Simulation summary

| formula | space group | case | theory | remark | result |
|---|---|---|---|---|---|
| YAgSe2 | P212121 | F_{Se}, Wyckoff site 4a, x = 0.23, y = 0.99, z = 0.53 | HSE | - | E(+/−) - E_VBM 1.43 eV; E_CBM - E(+/−) 0.63 eV |
| Sc0.25Zr0.75Ni2Sn | Fm-3m | random alloy | r²SCAN | - | formation energy per atom -0.5 eV atom⁻¹ |
| perovskite LaTmO3 | - | La_{i} | r2SCAN with HSE06 band edges | further charges may be stable | number of unpaired electrons in the +3 charge state 0.00; number of unpaired electrons in the 0 charge state 1; number of unpaired electrons in the -1 charge state 0.00 |
| ZrO2 | Pca21 | Ca on Zr's site | r2SCAN with HSE06 band edges | further charges may be stable | ZPL position for electron capture by a center of charge -1 4.48 eV; dFC (electron capture, initial charge state -1) 1.11 eV; average phonon energy for electron capture in charge state -1 55 meV; lower-bound estimate of the Huang–Rhys parameter S for electron trapping in charge state -1 20.1; classical electron capture barrier for charge state -1 2.55 eV; photoluminescence peak energy for radiative recombination of a conduction-band electron with the defect in charge state -1 3.37 eV |
| Ag2SnTeS2 | Imm2 | Sn_{Ag}, in the growth regime where the defect forms most readily | r2SCAN+rVV10 with HSE06 band edges | further charges may be stable | defect formation energy ΔHD,q (q = +3, EF = EV) 0.54 eV; defect formation energy ΔHD,q (q = +1, EF = EV) 0.14 eV; defect formation energy ΔHD,q (q = 0, EF = EV) 1.07 eV |
| beta-lead(II) oxide | Pbcm | V_{Pb}, in the growth regime where the defect forms most readily | r2SCAN+rVV10 with HSE06 band edges | - | defect formation energy at mid-gap 1.59 eV |
| Mg3HgTe4 | P-43m | Te_{Hg} | r2SCAN+rVV10 with HSE06 band edges | further charges may be stable | emission FWHM at 300 K for electron capture in charge state +1 0.40 eV |
| Zr5Te8 | C2/m | (001) surface, ending in Te over 2 Zr | r2SCAN+rVV10 | - | work function Φ 4.4 eV |
| (110) Ta2MoO6 surface | C2/m | O-terminated, with O and Ta beneath | r²SCAN | - | surface energy per unit area 1.0 J/m2 |
| KNbS2 | P63/mmc | Br on S's site, in the growth that favours it most | r2SCAN with HSE06 band edges | - | defect formation energy ΔHD,q (q = +1, EF = EV) 2.42 eV; defect formation energy ΔHD,q (q = 0, EF = EV) 3.27 eV; defect formation energy ΔHD,q (q = -1, EF = EV) 4.57 eV |
| Bi3In5S12 | C2/m | V_{In}, Wyckoff position 2c at (0, 0, 0.5), growth conditions giving the defect its lowest formation energy | r2SCAN with HSE06 band edges | further charges may be stable | defect formation energy ΔHD,q (q = +1, EF = EV) 0.94 eV; defect formation energy ΔHD,q (q = -1, EF = EV) 3.01 eV; defect formation energy ΔHD,q (q = -3, EF = EV) 4.06 eV |
| Al3H7S | P3m1 | - | r2SCAN+rVV10 | - | monolayer strain on release from the crystal 0.0 %; d_interlayer (bulk) 5.41 Å; closest interlayer contact distance 3.16 Å |
| La2ZnTiO6 | P21/c | V on Zn's site | r2SCAN with HSE06 band edges | further charges may be stable | E(3+/2+) - E_VBM 1.99 eV; E_CBM - E(3+/2+) 2.70 eV; E(2+/+) - E_VBM 2.63 eV; E_CBM - E(2+/+) 2.06 eV; E(+/0) - E_VBM 3.21 eV; donor ionization energy (+/0) 1.48 eV |
| monoclinic zinc diarsenide | - | V_{Zn}, Wyckoff site 4e at 0.08, 0.25, 0.39, growth conditions giving the lowest defect formation energy | r2SCAN with HSE06 band edges | further charges may be stable | defect formation energy at mid-gap 1.23 eV |
| (010) Y2Mg3Ag2 surface | C2/m | Y2Mg3Ag2-terminated, with Y2Mg3Ag2 beneath | r²SCAN | - | surface energy per unit area 1.1 J/m2 |
| Mn3InC | Pm-3m | - | r²SCAN | - | nearest-neighbour bond length d(Mn–C) 2.04 Å; nearest-neighbour bond length d(Mn–In) 2.89 Å |